Compound & System & Theory & Remark & Harmonic vibrational frequency [cm^-1] \\
\hline
adsorbate-free Ru(0001) & band of the W-C stretch of C bonded to O, two Ru and W (mixed with the W-C stretch of C bonded to O and W; one mode per cell) at the reacting site after the step W(CO)5* → W(CO)4* + CO* (earlier: W(CO)6 dissociates at its bond to CO), A$_{cell}$ = 1.0 nm² & DFT-PBEsol & such values missed their lab check in r2SCAN+rVV10; the product may have lower forms & 454 \\